Computed values

Formula  Theory  Remark  k_ex per path, adatom ↔ surface atom (T = 25 °C) [s⁻¹]  k_ex per path, adatom ↔ surface atom (T = 100 °C) [s⁻¹]  k_ex per path, adatom ↔ surface atom (T = 250 °C) [s⁻¹]  k_ex per path, adatom ↔ surface atom (T = 400 °C) [s⁻¹]
single iridium adatom on copper (110) subjected to 3% in-plane biaxial compression  transition-state theory on PBEsol with r2SCAN+rVV10's prefactor  not checked against measurements; the adatom is metastable, as it's lower once it enters or rearranges the surface; the adatom is partly embedded, or the surface buckles under it; the prefactor is assumed, and may be tenfold off; only a scale, as the barrier is under 3 kT  2.9e+11  5.1e+11  9.7e+11  1.4e+12
single Sn atom adsorbed on Ta(100)  transition-state theory on RPBE with r2SCAN+rVV10's prefactor  the same calculation in r2SCAN+rVV10 missed its lab check on barriers; the prefactor is assumed, and may be tenfold off  2.2e-22  1.7e-15  1.2e-07  0.0026
single Mg atom adsorbed on Au(111)  transition-state theory on PBEsol with r2SCAN+rVV10's prefactor  the same calculation in r2SCAN+rVV10 missed its lab check on barriers; the prefactor is assumed, and may be tenfold off  0.15  70  78000  3.8e+06